Pd2AgCu3 (Fddd) was studied in BEEF-vdW, where its formation energy equals -0.06 eV/atom.

CuV2O6 (P-1) was studied in PBEsol+DMFT, where its largest lasting moment of a d shell in the paramagnet equals 0.775 μB and its largest instantaneous moment of a d shell equals 1.451 μB.